First-principles data

DFT (r2SCAN) run on Sc6Co5Ni in Cmmm finished: net magnetic moment μ = 0.14 Bohr magnetons per atom
r2SCAN+rVV10 run on rhombohedral Tl4HfTe4 in R-3, No. 148 finished: C15 = -1.0 GPa
DFT (r2SCAN) run on Ca2AuSn3 in Fmmm finished: interband part of Im ε(ω) at a photon energy of 0.5 eV = 29, interband part of Im ε(ω) at a photon energy of 0.75 eV = 29, interband part of Im ε(ω) at a photon energy of 1 eV = 22, interband part of Im ε(ω) at a photon energy of 1.25 eV = 18, interband part of Im ε(ω) at a photon energy of 1.5 eV = 17, interband part of Im ε(ω) at a photon energy of 2 eV = 27
DFT (r2SCAN) run on tetragonal Hf2FeIr2CuGa2 in P-4m2, No. 115 (remark: metallic, and in good metals electrons carry most of the heat) finished: bulk/shear modulus ratio = 3.70, P-wave velocity V_P = 4.23 km s⁻¹, transverse sound velocity = 1.89 km s⁻¹, mean sound speed = 2.13 km s⁻¹, Debye characteristic temperature = 256 K, minimum lattice contribution to the thermal conductivity = 0.73 W/mK
r2SCAN shifted to the HSE06 gap run on orthorhombic Mg2GeO4 in Imma, No. 74 finished: refractive index at 589 nm for light polarized along a = 1.74, refractive index at 589 nm for light polarized along b = 1.78, real part of the refractive index for E ∥ c at 589 nm = 1.77; vs lab value: Mg2GeO4 (spinel, Fd-3m): refractive index = 1.768 (at 589 nm)
hybrid DFT (HSE06) run on Pb2ScPaO6 in C2/m finished: theoretical smallest direct gap = 3.01 eV, theoretical electronic band gap E_g with SOC included = 2.62 eV, theoretical lowest direct energy gap with spin–orbit effects = 2.71 eV
DFT (r2SCAN) run on orthorhombic Sr3AgAl4 in Pmmn, No. 59 finished: unscreened intraband plasma energy = 2.70 eV, minimum Drude plasma frequency over polarization directions = 0.70 eV, lowest bulk plasmon energy = 11.23 eV, Q_LSP (−ε′/ε″) at 633 nm = 0.09, solar absorptivity of the opaque material = 46 %, daylight transmittance of a 10 nm film = 28 %
r2SCAN+rVV10 run on Sc2SnPo4 in C2/m finished: density of states at the Fermi level with spin-orbit coupling = 0.10 per eV per atom
r2SCAN+rVV10 run on Ba4BiPO in I4mm finished: ΔE(VB1–VB2) = 0.00 eV
DFT (r2SCAN) run on tetragonal Fe3Au2 in I4/mmm, No. 139 finished: ω_p = 6.61 eV, rms electron group velocity at E_F = 7.33 ×10⁵ m/s, figure of merit ρ_0λ = 10.2 ×10⁻¹⁶ Ω m², minimum plasma energy ħω_p = 6.16 eV, largest principal value of ω_p = 6.82 eV, resistivity scaling figure of merit ρλ for the best axis = 8.90 ×10⁻¹⁶ Ω m²
r2SCAN+rVV10 run on triclinic C20H24N2O6 in P-1, No. 2 finished: N-site V_zz = -9.87 ×10²¹ V/m², η_Q(N) = 0.17, N NQCC (absolute value) = 4.88 MHz, max. NQR freq. (N) = 3.87 MHz
DFT (r2SCAN) run on tetragonal Ni9ZnSn2 in P4/mmm, No. 123 finished: volume scaling exponent of the magnetic moment = 1.41, inverse volume compressibility = 187 GPa
r2SCAN+rVV10 run on hexagonal SrCuSb in P63/mmc, No. 194 finished: Cu NQCC (absolute value) = 44.5 MHz, max. NQR freq. (Cu) = 22.3 MHz, Sb-site V_zz = -6.13 ×10²¹ V/m², η_Q(Sb) = 0.00, Sb NQCC (absolute value) = 80.4 MHz, max. NQR freq. (Sb) = 24.1 MHz
DFT (r2SCAN) run on tetragonal SrBe(OH)4 in I41/acd, No. 142 finished: m*_DOS (electrons) = 0.52 m₀, N_C (300 K) = 9.4e+18 cm⁻³, energy difference between the first and second conduction bands = 1.61 eV, effective mass of holes = 3.1 m₀, hole density-of-states effective mass = 3.7 m₀, N_v at 300 K = 1.8e+20 cm⁻³
hybrid DFT (HSE06) run on monoclinic CsGa(SeO3)2 in C2/m, No. 12 finished: theoretical smallest direct gap = 5.79 eV, theoretical electronic band gap E_g with SOC included = 5.79 eV
DFT (r2SCAN) run on SrGa2Sn2 in I4/mmm finished: shear modulus = 10.8 GPa, Young's modulus = 30.1 GPa, transverse contraction ratio = 0.40, density ρ = 5.95 g/cm³, inverse volume compressibility = 49.6 GPa, A_U = 17